DFT results

Formula, System, Method, Remark, Quadrupole coupling C_Q of ¹⁷O [MHz]
amorphous InGaZnO4 with a low mass density of 5.53 g cm⁻³, "O atom (bonded to 2 In and 1 Zn at 1.96 to 2.04 Å), defect-free, melt-quenched sample 1", HSE06 on r²SCAN geometries, such values missed their lab check; a learned potential made the glass, 4.82